Simulation summary

compound & symmetry & theory & V/N [Å3/atom] \\
\hline
monoclinic Nb$_2$O$_5$V & Cc & r2SCAN+U & 11.3 \\
monoclinic Mn$_7$Se$_8$ & C2/m & PBEsol & 17.6 \\
rhombohedral AgO$_2$Sc & R$\bar{3}$m & r2SCAN & 12.5 \\
monoclinic Ag$_5$SrTi$_3$ & P2$_1$/m & r2SCAN & 19.5 \\